compound, symmetry, method, result
Pt-Ag-Zn compound Pt2AgZn3, P4/mmm, r²SCAN, resistivity times mean free path along worst axis 13.7 ×10⁻¹⁶ Ω m²
Mg-Zr-Au compound Mg3ZrAu2, Pmc21, r²SCAN, resistivity times mean free path along worst axis 22.8 ×10⁻¹⁶ Ω m²
3R-NbSe2, R3m, r2SCAN+rVV10, resistivity times mean free path along worst axis 162 ×10⁻¹⁶ Ω m²; spin polarisation of current 28 %
TiCrSi (titanium chromium silicide), Pnma, r²SCAN, resistivity times mean free path along worst axis 79.3 ×10⁻¹⁶ Ω m²
Ca-Mg-Zn compound Ca2Mg5Zn4, Immm, r²SCAN, resistivity times mean free path along worst axis 19.4 ×10⁻¹⁶ Ω m²
Ca-Nb-Al compound CaNb2Al4, I4/mmm, r²SCAN, resistivity times mean free path along worst axis 13.7 ×10⁻¹⁶ Ω m²
V-Cu compound VCu2, P6/mmm, r²SCAN, resistivity times mean free path along worst axis 41.6 ×10⁻¹⁶ Ω m²
Pt-Cu compound Pt5Cu3, P1, r²SCAN, resistivity times mean free path along worst axis 15.6 ×10⁻¹⁶ Ω m²
Co-Ta-Al compound Co2TaAl, P4/mmm, r²SCAN, resistivity times mean free path along worst axis 20.6 ×10⁻¹⁶ Ω m²; spin polarisation of current 64 %
Ba-Sr-Ca compound BaSrCa4, P2/m, r²SCAN, resistivity times mean free path along worst axis 83.2 ×10⁻¹⁶ Ω m²
Y-Al compound Y3Al, Immm, r²SCAN, resistivity times mean free path along worst axis 25.1 ×10⁻¹⁶ Ω m²
Nb2MoB2 (niobium molybdenum boride), P4/mbm, r²SCAN, resistivity times mean free path along worst axis 25.1 ×10⁻¹⁶ Ω m²
La-Sn-Bi compound La4Sn2Bi, I-42d, r²SCAN, resistivity times mean free path along worst axis 53.1 ×10⁻¹⁶ Ω m²; spin polarisation of current 63 %
Ca2Rh5AlSi2 (calcium rhodium aluminum silicide), P4/mbm, r²SCAN, resistivity times mean free path along worst axis 38.9 ×10⁻¹⁶ Ω m²
TiP4, C2/c, r²SCAN, resistivity times mean free path along worst axis 80.3 ×10⁻¹⁶ Ω m²
Sc5Mg2Ni2Pd, P4/mbm, r²SCAN, resistivity times mean free path along worst axis 27.9 ×10⁻¹⁶ Ω m²
V-Rh-Ir compound V5Rh4Ir, P4/mmm, r²SCAN, resistivity times mean free path along worst axis 9.67 ×10⁻¹⁶ Ω m²
Zr-Cr-Fe compound ZrCrFe, Amm2, r²SCAN, resistivity times mean free path along worst axis 35.3 ×10⁻¹⁶ Ω m²; spin polarisation of current -9 %
Ba-La-Au compound BaLaAu2, Pmn21, r²SCAN, resistivity times mean free path along worst axis 27.3 ×10⁻¹⁶ Ω m²
CoPdRhS4 (cobalt palladium rhodium sulfide), Imma, r²SCAN, resistivity times mean free path along worst axis 39.8 ×10⁻¹⁶ Ω m²
PtBi2S, R-3m, r²SCAN, resistivity times mean free path along worst axis 11.7 ×10⁻¹⁶ Ω m²
La3Al2, P4/mbm, r²SCAN, resistivity times mean free path along worst axis 34.1 ×10⁻¹⁶ Ω m²
Ti-Al compound TiAl14, P42/mnm, r²SCAN, resistivity times mean free path along worst axis 18.4 ×10⁻¹⁶ Ω m²
CaPd4CuSn2, R-3m, r²SCAN, resistivity times mean free path along worst axis 16.5 ×10⁻¹⁶ Ω m²